We ran transition-state theory on r2SCAN+rVV10 on tricarbonyl(2,3-dimethylbutadiene)ruthenium adsorbed on a full inhibitor layer of bis(dimethylamino)dimethylsilane (bound by SiMe2(NMe2)2 → SiC6H17N2* + ½ H2; 1.9 per nm²) on Ru (0001), bare (in-plane cell area 1.57 nm², pressure of the gas 10 Pa) (remark: not checked against measurements; with estimated vibrations) and found that its log10(equilibrium coverage) of the molecularly adsorbed species at 250 °C, as a fraction of sites and with reactions neglected is -10.1. When bis(tert-butylimido)bis(dimethylamido)molybdenum adsorbed on a full inhibitor layer of pyridine (bound by pyridine → C5H4N* + ½ H2; 4.6 per nm²), less one molecule per cell, on Mo (110), bare (in-plane cell area 1.54 nm², pressure of the gas 10 Pa) is calculated with transition-state theory on rev-vdW-DF2//r2SCAN+rVV10 (remark: not checked against measurements; its electronic state is in doubt; with estimated vibrations), the log10(equilibrium coverage) of the molecularly adsorbed species at 250 °C, as a fraction of sites and with reactions neglected is -9.1.